DFT results

compound & system & theory & remark & result \\
\hline
a-InGaZnO (In:Ga:Zn = 4:2:3) & O atom (bonded to 2 In and 1 Zn at 1.91 to 2.06 Å), defect-free, quenched sample 3 & r²SCAN & such values missed their lab check; a learned potential made the glass & ¹⁷O NMR quadrupolar coupling parameter C_Q 4.84 MHz; asymmetry parameter of the nuclear quadrupole interaction 0.56 \\
gas-phase formation of the bare Ni⁺ ion via e⁻ + Ni(OAc) → Ni⁺ + OAc + 2e⁻ & - & r²SCAN-D4//ωB97X-D3(BJ) & not checked against measurements & thermochemical threshold Eth(0 K) 11.98 eV \\
amorphous Si₂N₂O slab bearing NH₂ (1.7 nm⁻²), OH (3.4 nm⁻²) and NH (3.4 nm⁻²) & reaction N-H* + GeCl4 → N-GeCl3* + HCl, 1.18 nm² cell, gas at 10 Pa & transition-state theory on HSE06-D3(BJ)//r²SCAN+rVV10 & not checked against measurements; its edge-sharing tetrahedra may be unusually reactive; one patch of a glass that a learned potential made; the slab has a lower form & Arrhenius activation energy for product desorption into the gas phase at 250 °C 0.35 eV; log10 k in s⁻¹ for the product desorption step at 250 °C 11.7 \\
clean (0001)-oriented β-Si₃N₄ surface & etch step CCl4(g) → CCl3 (near the surface, with no covalent bond to it) + Cl (on 1 Si), where the CCl3 is held as a cation (CCl4 breaking its C-Cl bond), 1.50 nm² cell & RPBE//r²SCAN+rVV10 & not checked against measurements; the surface is metastable, as it has a lower form & initial-state adsorption energy Ead (negative for binding) 0.01 eV; E(product) − E(separated reactants) -0.20 eV \\
a-InGaZnO₄ (low density, 5.53 g/cc) & Zn atom (bonded to 4 O; 3.43 Å from the defect) at interstitial H (charge -1; as a hydroxyl; nearest metals Zn at 2.4 Å, Ga at 2.5 Å, In at 2.5 Å, In at 2.8 Å and Ga at 3.2 Å) & r²SCAN & such values missed their lab check; a learned potential made the glass; metals trap two of the electrons, and in HSE06 such forms are almost never as stable as charge +1; includes a lasting rearrangement of the glass & zinc-67 quadrupolar coupling C_Q -20.2 MHz; asymmetry parameter of the nuclear quadrupole interaction 0.21 \\
α-quartz SiO₂ & H-N pair (Hᵢ–N_O), in its lowest form at each charge & HSE06 & the supercell may bias an open shell's anisotropy; not checked against measurements & rate of change of the formation energy with equibiaxial tensile strain in (001), charge +1, Fermi level at the top of the valence band 0 meV/%; minimum ∂E_form/∂ε over orientations, uniaxial tension along [100] with lateral relaxation, charge state +1, Fermi level at Ev -10 meV/%; strain coefficient of the formation energy (tension positive) for uniaxial loading along [100] with free lateral relaxation, most positive over orientations, charge +1, Fermi level at EV 12 meV/% \\
amorphous Al₂O₃ with 7.2 OH/nm² & band of the bend of OH bonded to two Al (the 6th highest in wavenumber of 6 such; one mode per cell), 1.1 nm² cell & PBEsol & such values missed their lab check in r2SCAN+rVV10; one small patch, and a learned potential made the glass & harmonic wavenumber 756 cm^-1 \\
reaction Ni(iPr-amd)* + H* → Ni* + HiPr-amd* on Ni/Si-terminated NiSi(111) & HiPr-amd: N,N'-diisopropylacetamidine, iPr-amd: N,N'-diisopropylacetamidinate & harmonic transition-state theory on rev-vdW-DF2 & this method missed its lab check on barriers; no saddle was found on the path & log10 of the site-normalized forward rate constant in s⁻¹ at unit coverages, 200 °C -7.2; log10 of the site-normalized forward rate constant in s⁻¹ at unit coverages, 300 °C -3.4; log10 of the site-normalized forward rate constant in s⁻¹ at unit coverages, 400 °C -0.7; base-10 logarithm of the per-site reverse rate constant in s⁻¹ at 300 °C and unit coverages 1.4 \\
SiH₃N(CH₃)₂* dissociation into N(CH₃)₂* and SiH₃* on the Co/Si-terminated CoSi(100) surface & - & optB88-vdW//rev-vdW-DF2 & the same calculation in rev-vdW-DF2 missed its lab check; it probably has a faster way to split & activation energy (Ea) relative to the adsorbed reactant state 1.03 eV; apparent activation barrier, referenced to the gas-phase reactant -0.94 eV \\
free pair of neutral beryllium and tellurium atoms & lowest electronic state found, relative to the separate atoms & scalar-relativistic Hartree-Fock & not checked against measurements & interaction energy ΔE_int at 1.5 Å 5.572 eV; interaction energy ΔE_int at 1.6 Å 2.974 eV; interaction energy ΔE_int at 1.8 Å 0.195 eV; interaction energy ΔE_int at 2 Å -0.841 eV \\
intermediate of the gas-phase ligand exchange NbF5 + Al(N(CH3)2)3 → Nb(N(CH3)2)F4 + Al(N(CH3)2)2F & singlet, with both the old and the new bonds & r²SCAN-D4//ωB97X-D3(BJ) & not checked against measurements & H − H(separated reactants) at 298 K -172.2 kJ/mol \\
Si-terminated TaSi₂(101̄2) with one Si atom in the surface plane replaced by Ge & - & rev-vdW-DF2 & this method missed its lab check on pure metals & Ge_Si defect formation energy with chemical potentials from solid Ge and solid Si -0.17 eV; seg. energy (ref. like site at depth 4.2 Å, negative favors this site) -0.63 eV \\
Si(100)-(2×1) surface with every surface dimer terminated by one H per atom & etch step (*Ge)2(*SiH)SiH + H(g) → (*Ge)(*SiH)SiH2 + *Ge• (H• breaking the Si-Ge back bond, from the Si side; Ge in place of two of the site's Si neighbours), 1.18 nm² cell & r²SCAN+rVV10 & this method missed its lab check on barriers; no saddle was found; semilocal DFT tends to lower or remove radicals' barriers & forward activation energy, relative to the initial state (IS) 0.00 eV \\
a-InGaZnO (In:Ga:Zn = 5:1:3) & H atom (neighbours Zn at 1.69 Å (which has 4 O), In at 2.20 Å (5 O); nearest O at 2.42 and 2.42 Å) with the most spin in its sphere at interstitial H (charge 0; as H on metal; nearest metals Zn at 1.7 Å, In at 2.2 Å, Zn at 2.6 Å, Ga at 3.0 Å and Ga at 3.2 Å) & HSE06 on r²SCAN geometries & a learned potential made the glass; the structure isn't a minimum in HSE06; this form is never the stable one in HSE06 & l = 0 component of the spin population in the atom's PAW augmentation sphere 0.248 electrons \\
Mo(110) (clean surface) & C atom (bonded to H, N and C) of intact adsorbed pyridine, coverage 0.89 per nm² & RPBE ΔSCF on r²SCAN+rVV10 geometries & its lab check passed, but had no case like this & EB(C 1s) (EF = 0, calibrated to one experimental line) 285.12 eV \\
dissociative electron ionisation of an isolated NbI molecule (products: Nb, I⁺, 2 e⁻) & - & r²SCAN-D4//ωB97X-D3(BJ) & not checked against measurements; includes a large, rough spin-orbit shift & thermochemical threshold Eth(0 K) 13.55 eV \\
an NbOI2-type monolayer of NbOBr2 & lowest form kept from a search in a 1×2 cell, on the polar form's lattice, space group Pm & r²SCAN+rVV10 & not checked against measurements; only roughly relaxed, and may have returned to the polar or another known form & energy relative to the polar phase 3.00 meV per 8-atom cell; magnitude of the electrostatic potential step across it 0.000 V; out-of-plane distance Δz between the two surface atomic planes 4.21 Å \\
Ti(HCl)(NH)* dissociation into Ti(NH)* and HCl* on the N/Ti-terminated TiN(100) surface & - & RPBE//rev-vdW-DF2 & freeing the products takes more than this barrier; only an estimate, as no saddle converged; a reactant or product has no intact minimum; further bonds break past the saddle & activation energy (Ea) relative to the adsorbed reactant state 0.29 eV \\
amorphous gallium-zinc oxide (1:5 Ga:Zn) & O atom (bonded to 1 Ga and 3 Zn; 3.40 Å from the defect) at interstitial H (charge +1; as a hydroxyl; nearest metals Zn at 2.3 Å, Zn at 2.4 Å, Zn at 2.5 Å, Zn at 2.7 Å and Zn at 3.0 Å) & HSE06 on r²SCAN geometries & such values missed their lab check; a learned potential made the glass & ¹⁷O NMR quadrupolar coupling parameter C_Q -4.04 MHz \\
(110)-oriented all-bcc Mo/Ta/Mo sandwich with a spacer of 2 Ta monolayers & listed from the bottom up, strained by up to 3.1%, close-packed rows parallel & r²SCAN & an idealized interface & electrons lost per unit area by the lower Mo (Bader analysis, negative if gained) -2.3 e/nm²; σ_Bader(Ta) 4.6 e/nm²; upper molybdenum net Bader charge per unit area -2.3 e/nm² \\
hydroxylated monoclinic ZrO2(-111), with 2.3 terminal OH, 2.3 bridging OH and 2.3 H2O per nm² & etch step *Zr + *OH + HBr(g) → *Zr-Br + H2O(g) (HBr turning OH into H2O), 1.33 nm² cell & rev-vdW-DF2//r²SCAN+rVV10 & not checked against measurements & ΣE(isolated products) − ΣE(isolated reactants) -0.48 eV; reaction energy before product desorption (relative to isolated reactants) -1.53 eV; energy required to desorb the volatile reaction product 1.05 eV \\
amorphous silicon nitride with excess silicon and 13 at.% incorporated H (SiN:H, simulated as Si₅₂N₅₆H₁₆) & reaction Si-N + H2O → Si-OH + H-N of one molecule with one Si-N bond, at one 1.75 Å bond picked as typical, with the attacked Si bonded to 1 H and 3 N, and the leaving N to 3 Si at angles of 108° and 125° to the bond & transition-state theory on r²SCAN+rVV10 & not checked against measurements; the glass is a bond-switching model; other bonds change too; the attacked bond doesn't fully break; no tunnelling or back reaction & log10 of the attempt frequency in s⁻¹ at 25 °C, including the zero-point energy factor 14.7; log10 rate coefficient (s⁻¹, molecule already at the bond, 400 °C) -0.3; reaction rate per bond at 400 °C in equilibrium with a gas reservoir at 1 bar (log10 of the value in s⁻¹) -4.4; log10 of the attempt frequency in s⁻¹ at 400 °C, including the zero-point energy factor 13.7; log10 rate coefficient (s⁻¹, molecule already at the bond, 900 °C) 5.4; reaction rate per bond at 900 °C in equilibrium with a gas reservoir at 1 bar (log10 of the value in s⁻¹) -0.2 \\
Sr-doped wurtzite ZnO with Sr on 4.17% of cation sites & stress-free, one quasi-random Zn46Sr2O48 cell & LDA & the same calculation in r2SCAN+rVV10 missed its lab check & electronic dielectric constant in the basal plane 4.92; ε∞,∥ 4.98 \\
gas-phase dissociative electron attachment e⁻ + ZnMe(iBu) → ZnMe⁻ + iBu & - & ωB97M-V//ωB97X-D3(BJ) & not checked against measurements & thermochemical threshold Eth(0 K) 2.19 eV \\
gas-phase dissociative electron attachment e⁻ + ZnEt2(py) → ZnEt(py)⁻ (as loosely held pieces) + C2H5 & py: pyridine & ωB97M-V//ωB97X-D3(BJ) & not checked against measurements & thermochemical threshold Eth(0 K) 2.15 eV \\
NH_ads + O_ads → OH_ads + N_ads on silicon-terminated IrSi(011) (indexed with b < a < c) & - & rev-vdW-DF2 & not checked against measurements & ΔE_rxn (species adsorbed separately) -0.37 eV \\
gas-phase ion-pair formation e⁻ + WO2Me2 → WO2Me⁻ + CH3⁺ + e⁻ & - & r²SCAN-D4//ωB97X-D3(BJ) & not checked against measurements & thermochemical threshold Eth(0 K) 11.86 eV \\
disordered RuO2 layer on Ru(0001), with 3.8 OH per nm² (a model of ruthenium's native oxide) & reaction AcOH → OAc* + H* (by O-H scission; AcOH = acetic acid), 1.57 nm² cell & r²SCAN+rVV10 & this method missed its lab check on barriers; a lower path may exist; one patch of a glass that a learned potential made; the saddle may be that of another motion & barrier height measured from the adsorbed state 0.53 eV; apparent activation energy relative to the separated reactants -0.97 eV \\
the reaction CHC* → C2* + H* on Si-terminated MnP-type RhSi(011) (axes b < a < c) & - & rev-vdW-DF2 & this method missed its lab check & activation energy (Ea) relative to the adsorbed reactant state 1.83 eV \\
gas-phase dissociative ionization e⁻ + IrCp(CO)(PH3) → IrCp(CO) + PH3⁺ + 2 e⁻ & - & ωB97M-V//ωB97X-D3(BJ) & not checked against measurements; a ground state's spin is unsure & thermochemical threshold Eth(0 K) 12.27 eV \\
am-Ga₂O₃ & O atom (neighbours Ga at 1.84 Å (which has 3 O), Ga at 1.94 Å (5 O), Ga at 1.99 Å (6 O); 2.9 Å from the defect) at an O vacancy (charge +1; the missing O was bonded to 3 Ga; nearest metals Ga at 1.6 Å, Ga at 1.9 Å, Ga at 2.3 Å, Ga at 3.0 Å and Ga at 3.7 Å) & LAK on r²SCAN geometries & a learned potential made the glass; this form is never the stable one in HSE06 & l = 0 component of the spin population in the atom's PAW augmentation sphere 0.005 electrons; l = 1 projected spin population in the atom's PAW augmentation sphere 0.054 electrons \\
Σ5 (210)[001] symmetric tilt GB in CsCl-type NiAl with P on Ni sites & 2.73 solute atoms per nm² & r²SCAN + Landauer transport & this method missed its lab check on pure metals' clean boundaries; may not be converged & RA_doped − RA_clean 0.383 fΩ m²; area-normalized resistance 1.20 fΩ m²; mean electron reflectance 55.0 %; Landauer conductance per unit area 0.4581 ×10¹⁵ S/m² \\